Within r²SCAN, AlAg in Pmmn, No. 59 is found to have a density of 6.846 g/cc, an average nearest-neighbor distance ⟨dNN⟩ of 2.700 angstrom, a lattice parameter along the a axis of 3.042 angstrom, a lattice parameter b of 3.924 angstrom, a unit-cell edge length c of 5.479 angstrom and an Ag-site bond length averaged over the 11 nearest neighbours of 2.846 angstrom.

WAgPtNi in I-4m2 was studied in r²SCAN, where its density equals 15.72 g/cc, its average nearest-neighbor distance ⟨dNN⟩ equals 2.686 angstrom, its lattice parameter along the a axis equals 3.799 angstrom, its unit-cell edge length c equals 7.983 angstrom and its Ag-site bond length averaged over the 12 nearest neighbours equals 2.732 angstrom.

Pb2HfTiO6 in R3 was studied in r²SCAN, where its density equals 7.261 g/cc, its average nearest-neighbor distance ⟨dNN⟩ equals 2.036 angstrom, its lattice parameter along the a axis equals 5.332 angstrom and its Ti-site bond length averaged over the 6 nearest neighbours equals 1.970 angstrom.

Within r²SCAN, MgZn2WAs4 in I-42m, No. 121 is found to have a density of 5.574 g/cc, an average nearest-neighbor distance ⟨dNN⟩ of 2.439 angstrom, a lattice parameter along the a axis of 5.830 angstrom, a unit-cell edge length c of 11.19 angstrom and an As-site bond length averaged over the 4 nearest neighbours of 2.495 angstrom.

Mg3Zn2Se2Te3 in R3m, No. 160 was studied in r²SCAN, where its density equals 4.285 g/cc, its average nearest-neighbor distance ⟨dNN⟩ equals 2.601 angstrom, its lattice parameter along the a axis equals 4.322 angstrom, its unit-cell edge length c equals 53.49 angstrom and its Mg-site bond length averaged over the 4 nearest neighbours equals 2.698 angstrom.

Sc2TiRh3 in Cmmm, No. 65 was studied in r²SCAN, where its density equals 7.734 g/cc, its average nearest-neighbor distance ⟨dNN⟩ equals 2.696 angstrom, its lattice parameter along the a axis equals 4.528 angstrom, its lattice parameter b equals 13.55 angstrom, its unit-cell edge length c equals 3.125 angstrom and its average first-shell bond length around the Rh site equals 2.885 angstrom.

ScPt2In in P6_3/mmc, No. 194 was studied in r²SCAN, where its density equals 12.22 g/cc, its average nearest-neighbor distance ⟨dNN⟩ equals 2.759 angstrom, its lattice parameter along the a axis equals 4.480 angstrom, its unit-cell edge length c equals 8.598 angstrom and its In-site bond length averaged over the 6 nearest neighbours equals 2.704 angstrom.

Within r²SCAN, Pb4CGe3 in P-4m2, No. 115 is found to have a density of 7.751 g/cc, an average nearest-neighbor distance ⟨dNN⟩ of 2.607 angstrom, a lattice parameter along the a axis of 4.292 angstrom, a unit-cell edge length c of 12.31 angstrom and a Pb-site bond length averaged over the 4 nearest neighbours of 2.647 angstrom.

Ti3MoC3N in Amm2, No. 38 was studied in r²SCAN, where its density equals 6.010 g/cc, its average nearest-neighbor distance ⟨dNN⟩ equals 2.125 angstrom, its lattice parameter along the a axis equals 3.034 angstrom, its lattice parameter b equals 6.098 angstrom, its unit-cell edge length c equals 8.650 angstrom and its Mo-site bond length averaged over the 6 nearest neighbours equals 2.165 angstrom.

Ag2Sb in Fm-3m, No. 225 was studied in r²SCAN, where its density equals 8.030 g/cc, its average nearest-neighbor distance ⟨dNN⟩ equals 2.830 angstrom, its lattice parameter along the a axis equals 6.536 angstrom and its Ag-site bond length averaged over the 4 nearest neighbours equals 2.830 angstrom.

Within PBEsol, RbTl3In4Se4 in Cm, No. 8 is found to have a density of 6.697 g/cc, an average nearest-neighbor distance ⟨dNN⟩ of 2.888 angstrom, a lattice parameter along the a axis of 7.890 angstrom, a lattice parameter b of 10.61 angstrom, a unit-cell edge length c of 8.941 angstrom and a β angle of the conventional unit cell of 102.4 deg.

Within r²SCAN, Cu2Al in Cmmm, No. 65 is found to have a density of 6.900 g/cc, an average nearest-neighbor distance ⟨dNN⟩ of 2.528 angstrom, a lattice parameter along the a axis of 3.820 angstrom, a lattice parameter b of 11.50 angstrom, a unit-cell edge length c of 3.376 angstrom and a Cu-site bond length averaged over the 12 nearest neighbours of 2.601 angstrom.

Cd4SnSiO8 in I-4, No. 82 was studied in r²SCAN, where its density equals 5.854 g/cc, its average nearest-neighbor distance ⟨dNN⟩ equals 1.911 angstrom, its lattice parameter along the a axis equals 7.662 angstrom, its unit-cell edge length c equals 7.001 angstrom and its Cd-site bond length averaged over the 4 nearest neighbours equals 2.206 angstrom.

Within r²SCAN, V5Ge in Cmmm, No. 65 is found to have a density of 6.801 g/cc, an average nearest-neighbor distance ⟨dNN⟩ of 2.557 angstrom, a lattice parameter along the a axis of 4.134 angstrom, a lattice parameter b of 12.31 angstrom, a unit-cell edge length c of 3.141 angstrom and an average first-shell bond length around the V site of 2.737 angstrom.

Hf3PtCu2 in P4/mmm, No. 123 was studied in r²SCAN, where its density equals 13.83 g/cc, its average nearest-neighbor distance ⟨dNN⟩ equals 2.803 angstrom, its lattice parameter along the a axis equals 3.297 angstrom, its unit-cell edge length c equals 9.472 angstrom and its Pt-site bond length averaged over the 14 nearest neighbours equals 3.033 angstrom.

VMnAl2 in F-43m, No. 216 (-3% uniaxial deformation along [110]) was studied in HSE06, where its density equals 5.318 g/cc, its average nearest-neighbor distance ⟨dNN⟩ equals 2.473 angstrom, its shortest V–neighbor distance in the first coordination shell equals 2.422 angstrom, its longest V–neighbour distance in the first coordination sphere equals 2.644 angstrom and its mean ε_trans equals 1.515 %.

Within r²SCAN, TiPtPd2 in P4/mmm, No. 123 is found to have a density of 12.75 g/cc, an average nearest-neighbor distance ⟨dNN⟩ of 2.740 angstrom, a lattice parameter along the a axis of 3.874 angstrom, a unit-cell edge length c of 3.956 angstrom and a Ti-site bond length averaged over the 12 nearest neighbours of 2.759 angstrom.

zinc-blende cadmium telluride in F-43m, No. 216 (+4.5% uniaxial deformation along [110]) was studied in r²SCAN, where its density equals 5.583 g/cc, its average nearest-neighbor distance ⟨dNN⟩ equals 2.842 angstrom, its shortest Cd–neighbor distance in the first coordination shell equals 2.842 angstrom, its longest Cd–neighbour distance in the first coordination sphere equals 2.867 angstrom and its mean ε_trans equals -1.555 %. In experiments on unstrained CdTe (F-43m), the density is 5.86 g/cm³ (300 K).

InAlPSb in R3m was studied in r²SCAN, where its density equals 4.476 g/cc, its average nearest-neighbor distance ⟨dNN⟩ equals 2.564 angstrom, its lattice parameter along the a axis equals 4.230 angstrom, its unit-cell edge length c equals 21.16 angstrom and its In-site bond length averaged over the 4 nearest neighbours equals 2.682 angstrom.

BaMg in Cmcm, No. 63 was studied in PBEsol, where its density equals 3.342 g/cc, its average nearest-neighbor distance ⟨dNN⟩ equals 3.483 angstrom, its lattice parameter along the a axis equals 4.100 angstrom, its lattice parameter b equals 13.84 angstrom, its unit-cell edge length c equals 5.663 angstrom and its Mg-site bond length averaged over the 2 nearest neighbours equals 3.315 angstrom.

Within PBEsol, Ca2Au2AsBi in P3m1, No. 156 is found to have a density of 9.042 g/cc, an average nearest-neighbor distance ⟨dNN⟩ of 2.848 angstrom, a lattice parameter along the a axis of 4.606 angstrom, a unit-cell edge length c of 7.577 angstrom and a Bi-site bond length averaged over the 3 nearest neighbours of 2.789 angstrom.

Within r²SCAN, SrMgInZn in R3m, No. 160 is found to have a density of 4.388 g/cc, an average nearest-neighbor distance ⟨dNN⟩ of 2.957 angstrom, a lattice parameter along the a axis of 4.709 angstrom, a unit-cell edge length c of 17.27 angstrom and an In-site bond length averaged over the 10 nearest neighbours of 3.179 angstrom.

BaIr2Co in R3m, No. 160 was studied in r²SCAN, where its density equals 10.51 g/cc, its average nearest-neighbor distance ⟨dNN⟩ equals 2.652 angstrom, its lattice parameter along the a axis equals 4.348 angstrom, its unit-cell edge length c equals 16.81 angstrom and its Co-site bond length averaged over the 6 nearest neighbours equals 2.544 angstrom.

Within r²SCAN, TiHf2Ge6 in C222, No. 21 is found to have a density of 9.110 g/cc, an average nearest-neighbor distance ⟨dNN⟩ of 2.707 angstrom, a lattice parameter along the a axis of 5.036 angstrom, a lattice parameter b of 8.772 angstrom, a unit-cell edge length c of 6.937 angstrom and an average distance d_avg from Hf to the 10 nearest atoms of 2.854 angstrom.